* KNpSn2Cl8 (space group P-1): r²SCAN+rVV10 effective valence band density of states (300 K) 1.1e+21 cm^-3, energy offset ΔE to the next same-spin valence band 0.08 eV, energy separation between the spin-up and spin-down valence-band maxima 1.43 eV
* Na2MoF6 (space group P42/mnm): r²SCAN+U effective valence band density of states (300 K) 1.4e+21 cm^-3, energy offset ΔE to the next same-spin valence band 0.00 eV, energy separation between the spin-up and spin-down valence-band maxima 2.89 eV
* Fe2PaTiO6 (space group P1): r²SCAN+U effective valence band density of states (300 K) 4.4e+20 cm^-3, energy offset ΔE to the next same-spin valence band 0.99 eV, energy separation between the spin-up and spin-down valence-band maxima 0.87 eV
* TlMnVF6 (space group C2): r²SCAN+U effective valence band density of states (300 K) 6.2e+20 cm^-3, energy offset ΔE to the next same-spin valence band 0.01 eV, energy separation between the spin-up and spin-down valence-band maxima 1.90 eV
* Fe2(SeO4)3 (space group R-3): r²SCAN+U effective valence band density of states (300 K) 1.5e+21 cm^-3, energy offset ΔE to the next same-spin valence band 0.00 eV, energy separation between the spin-up and spin-down valence-band maxima 0.06 eV
* Rb2PuAs2O6 (space group C2/m): r²SCAN effective valence band density of states (300 K) 3.7e+20 cm^-3, energy offset ΔE to the next same-spin valence band 0.00 eV, energy separation between the spin-up and spin-down valence-band maxima 0.55 eV
* BaSr2Cr2O8 (space group C2): r²SCAN+U effective valence band density of states (300 K) 3.2e+20 cm^-3, energy offset ΔE to the next same-spin valence band 0.10 eV, energy separation between the spin-up and spin-down valence-band maxima 2.35 eV
* MnFeO(BO3) (space group Pnma): r²SCAN+U effective valence band density of states (300 K) 4.7e+19 cm^-3, energy offset ΔE to the next same-spin valence band 0.00 eV, energy separation between the spin-up and spin-down valence-band maxima 1.62 eV